DFT results

Formula & Symmetry & Case & Functional & Remark & Result \\
\hline
hexagonal HfB2 & P6/mmm & migration of the N interstitial, fastest direction, in the (001) plane, at 1 bar N2, assuming a dilute solution and no compound formation & r2SCAN+rVV10 + harmonic transition-state theory on rescaled r2SCAN geometries and vibrations & not checked against measurements; a lower path may have been missed & log₁₀ of the permeability Φ (atoms m⁻¹ s⁻¹) at 100 °C -47.8; log₁₀ of the permeability Φ (atoms m⁻¹ s⁻¹) at 400 °C -18.6; log₁₀ of the permeability Φ (atoms m⁻¹ s⁻¹) at 800 °C -5.1 \\
otherwise hydrogen-covered silicon (001)-(2×1) surface with SB steps in the rebonded configuration & - & reaction CH3* + H* → CH4(g) (recombinative desorption) at the two atoms of the upper terrace's last dimer (Si-CH3 and Si-H), 4.73 nm² surface cell & rev-vdW-DF2//r2SCAN+rVV10 & r2SCAN+rVV10 missed its lab check on barriers; a bare dimer is flat rather than buckled in some state & activation barrier 2.69 eV; backward barrier from the adsorbed products 1.14 eV \\